| compound | method | remark | result |
|---|---|---|---|
| cubic ScAs(100) covered by fcc Pt(100) | r²SCAN+rVV10 | - | work of separation 3.36 J/m²; shortest distance across 2.67 Å; contact potential 1.50 eV |
| film of Cr(110) on C-terminated W2C(110) | r²SCAN+rVV10 | - | work of separation 3.73 J/m²; work of adhesion (at most twice the metal's surface energy) 3.73 J/m²; spacing 1.50 Å |
| Pnma Ni3B(010) on R-3m Sb2Te3(0001) | r²SCAN+rVV10 | this method failed a lab check: work of separation | work of separation 2.48 J/m² |
| half-Heusler ZrCoBi(100) covered by cubic KCl(100) | r²SCAN+rVV10 | - | work of separation 0.664 J/m²; shortest distance across 2.63 Å; interface dipole -2.43 eV |
| tetragonal Cu2HgSiTe4(001) covered by cubic CsF(100) | r²SCAN+rVV10 | - | work of separation 0.362 J/m²; shortest distance across 2.06 Å; interface dipole -1.72 eV |
| rhombohedral Bi2GeTe4(0001) covered by hexagonal CuAlO2(10-10) | r²SCAN+rVV10 | - | work of separation 0.380 J/m²; shortest distance across 2.73 Å; interface dipole -0.00305 eV |
| orthorhombic ScAlN2(010) [wurtzite (10-10)] covered by cubic C(100) | r²SCAN+rVV10 | - | work of separation 2.70 J/m²; shortest distance across 1.53 Å; interface dipole 3.49 eV |
| cubic BeSe(110) covered by cubic HfO2(110) | r²SCAN+rVV10 | - | work of separation 1.82 J/m²; shortest distance across 1.59 Å; interface dipole -2.21 eV |